isolated system of one neutral neon atom and one neutral antimony atom, collision treated classically, repulsive wall only, lowest state found, as a function of relative translational energy by scalar-relativistic MP2 (remark: not checked against measurements) -> momentum-transfer cross section (at 100 eV) 3.46 Å², momentum-transfer cross section (at 300 eV) 2.09 Å², momentum-transfer cross section (at 1000 eV) 1.02 Å², momentum-transfer cross section (at 3000 eV) 0.478 Å²
isolated system of one neutral palladium atom and one neutral barium atom, collision treated classically, repulsive wall only, lowest state found, as a function of relative translational energy by scalar-relativistic MP2 (remark: not checked against measurements) -> momentum-transfer cross section (at 100 eV) 5.23 Å², momentum-transfer cross section (at 300 eV) 3.51 Å²